First-principles data

Task: estimate the DFT-PBE result for TaNbCo3Ga [No. 187].
Answer: density of states within about 0.4 eV of the Fermi energy 1.293 states/eV per atom

Q: What does r2SCAN+rVV10 give for TaV2MoO6 [No. 146]?
A: The magnetization M is 0.30 Bohr magnetons per atom.